Calculated properties

PBEsol+DMFT predicts that Cr3Rb3TeS5 (Cm, monoclinic) has a largest lasting moment of a d shell in the paramagnet of 3.204 μB and a largest instantaneous moment of a d shell of 3.401 μB.

HISS predicts that Ga2AgLiS4 (I-42m, tetragonal) ((001) biaxial strain, ε = +1.2%) has a volume of 21 Å³ per atom.

PBEsol predicts that Zn2Cd3STe4 (Cm, monoclinic) ((010) biaxial strain, ε = -3.6%) has a lowest optical phonon at the zone centre (negative if imaginary) of 28.40 cm⁻¹.

r2SCAN predicts that CaY2O4 (Fd-3m) has a lowest optical phonon at the zone centre (negative if imaginary) of 94.22 cm⁻¹, a mean electronic relative permittivity of 3.474, a long-wavelength refractive index (mean over directions) of 1.864 and a birefringence (extraordinary less ordinary index) of 0.000.

HISS gives InSrBa (F-43m, cubic) (remark: without LO-TO splitting) a highest zone-center phonon frequency of 91 cm⁻¹.

r2SCAN predicts that Cs2SeI4 (I4/mmm, tetragonal) has a formation energy of -1.2 eV per atom.

HSE06+D3(BJ) predicts that Ba2GeI6 (R-3m, rhombohedral) has a mean electron effective mass of 0.43 electron masses.

HSEsol+SOC gives BaLa2SnO6 (R3) (remark: without LO-TO splitting) a highest zone-center phonon frequency of 590 cm⁻¹.